Calculated properties

[DFT-r2SCAN] Sr2CdIrO6 in P21/c: ΔE to next VB (same spin) = 0.07 eV
[DFT-r2SCAN] Y4IrAg3 in P4/mmm: ωp = 4.95 eV, rms band velocity at the Fermi level = 5.57 ×10⁵ m/s, ρ0 × λ = 12.1 ×10⁻¹⁶ Ω m², ωp,min = 4.82 eV, max. plasma freq. = 5.01 eV, resistivity–mean free path product along the best axis = 11.3 ×10⁻¹⁶ Ω m²
[DFT-r2SCAN] GdCu2Si2 in I4/mmm: volume dependence of the magnetic moment, ∂ln m/∂ln V = 0.02, K = 123 GPa
[DFT-r2SCAN] orthorhombic Cl5 H3 Ir1 K2 N1 in Pnma: calculated band-gap energy = 2.34 eV
[DFT-r2SCAN] tetragonal Ga2 In2 Zn1 in P4/mbm: calculated density = 6.75 g/cm^3
[r2SCAN shifted to the HSE06 gap] Sr5CaAl2O8F2 in Fmm2: static refractive index n(0) = 1.75, high-frequency dielectric constant ε∞ = 3.08, refractive index at a wavelength of 589 nm = 1.77, zero-frequency electronic birefringence Δn(0) = 0.008, birefringence value (Δn) at λ = 589 nm = 0.009, Abbe number = 53
[DFT-r2SCAN] Au5Zn4In in P4/mmm: optical dielectric constant (real part, 633 nm) = -21, imaginary relative permittivity (2nk) at 633 nm = 21
[r2SCAN+rVV10 shifted to the HSE06 gap] monoclinic Br1 Cl4 Li1 Pb2 in C2/m: static refractive index n(0) = 2.17, high-frequency dielectric constant ε∞ = 4.70, refractive index at a wavelength of 589 nm = 2.26, zero-frequency electronic birefringence Δn(0) = 0.157, birefringence value (Δn) at λ = 589 nm = 0.188, Abbe number = 18